Computed values

At the r2SCAN meta-GGA level, BaPd$_{2}$As$_{2}$ (#123) shows a field gradient Vzz (Ba) of -4.62 ×10²¹ V/m², a field gradient's asymmetry (Ba) of 0.00, a quadrupole coupling size (Ba) of 26.4 MHz, a highest NQR line (Ba) of 13.2 MHz, a field gradient Vzz (As) of 11.9 ×10²¹ V/m² and a field gradient's asymmetry (As) of 0.00. At the r2SCAN+rVV10 level, C$_{6}$H$_{7}$ClO$_{4}$S (#19) shows a field gradient Vzz (S) of 6.65 ×10²¹ V/m², a field gradient's asymmetry (S) of 0.94, a quadrupole coupling size (S) of 11.2 MHz, a highest NQR line (S) of 6.34 MHz, a field gradient Vzz (Cl) of 34.9 ×10²¹ V/m² and a field gradient's asymmetry (Cl) of 0.10. According to r2SCAN meta-GGA, SrMgNiGa (#160) has a field gradient Vzz (Sr) of -1.93 ×10²¹ V/m², a field gradient's asymmetry (Sr) of 0.00, a quadrupole coupling size (Sr) of 14.2 MHz, a highest NQR line (Sr) of 2.37 MHz, a field gradient Vzz (Mg) of 2.27 ×10²¹ V/m² and a field gradient's asymmetry (Mg) of 0.00. According to r2SCAN meta-GGA, Mn$_{2}$RhAu$_{6}$ (#12) has a field gradient Vzz (Mn) of -1.02 ×10²¹ V/m², a field gradient's asymmetry (Mn) of 0.66, a quadrupole coupling size (Mn) of 8.14 MHz, a highest NQR line (Mn) of 2.28 MHz, a field gradient Vzz (Rh) of -4.45 ×10²¹ V/m² and a field gradient's asymmetry (Rh) of 0.82. According to r2SCAN meta-GGA, Yb$_{2}$Zn(SO$_{4}$)$_{2}$(TeO$_{3}$)$_{2}$ (#2) has a field gradient Vzz (S) of -0.71 ×10²¹ V/m², a field gradient's asymmetry (S) of 0.92, a quadrupole coupling size (S) of 1.20 MHz and a highest NQR line (S) of 0.678 MHz. According to r2SCAN meta-GGA, HfZrTiAl (#119) has a field gradient Vzz (Al) of 0.91 ×10²¹ V/m², a field gradient's asymmetry (Al) of 0.00, a quadrupole coupling size (Al) of 3.21 MHz and a highest NQR line (Al) of 0.962 MHz. At the r2SCAN+rVV10 level, C$_{14}$H$_{9}$MnO$_{7}$ (#2) shows a field gradient Vzz (Mn) of 7.14 ×10²¹ V/m², a field gradient's asymmetry (Mn) of 0.50, a quadrupole coupling size (Mn) of 57.0 MHz and a highest NQR line (Mn) of 16.4 MHz. At the r2SCAN meta-GGA level, ScZn$_{2}$Al (#63) shows a field gradient Vzz (Sc) of 0.99 ×10²¹ V/m², a field gradient's asymmetry (Sc) of 0.52, a quadrupole coupling size (Sc) of 5.29 MHz, a highest NQR line (Sc) of 1.10 MHz, a field gradient Vzz (Zn) of 3.36 ×10²¹ V/m² and a field gradient's asymmetry (Zn) of 0.66.